Calculated properties

Compound, System, Method, Remark, Result
a-InGaZnO (In:Ga:Zn = 5:1:3), "O atom (bonded to 3 In at 2.11 to 2.14 Å), defect-free, quenched sample 2", r²SCAN with semicore states, such values missed their lab check; a learned potential made the glass, ¹⁷O quadrupole coupling C_Q (eQV_zz/h) 4.66 MHz
a-SiO₂ with OH coverage of 4.1 nm⁻², "C atom (in CF2; bonded to 2 F, and to O and Si of the surface) of reacted CF2 (inserted into a surface Si-O bond), coverage 0.69 per nm²", r²SCAN ΔSCF on r²SCAN+rVV10 geometries, "not checked against measurements; one small patch, and a learned potential made the glass; the surface is metastable, as it has a lower form; other products may be lower", EB(C 1s) − EB(C 1s of C bonded to 2 F in gas-phase CF₂) -2.08 eV; initial-state component of the C 1s binding energy shift with respect to C coordinated by 2 F atoms in gaseous CF₂ 0.28 eV; final-state effect on the C 1s core-electron binding energy shift from C bonded to 2 F in gaseous CF₂ -2.36 eV